Computed values

We ran GGA-PBEsol on Fr2HgF2Cl2(100) surface (I4/mmm) (film thickness 7.4 Å) and found that its ionization potential is 5.2 eV.
When Ag2TlInS4 (I-4) is calculated with WC, the G_VRH is 13.71 GPa, the isotropic Young's modulus in the Voigt–Reuss–Hill (VRH) scheme is 38.33 GPa, the ω_max(Γ) of the simulation cell is 299.7 cm-1, the Poisson's ratio (Hill) is 0.398, the polycrystalline longitudinal elastic wave velocity vl is 3.809 km/s and the polycrystalline transverse sound velocity is 1.571 km/s.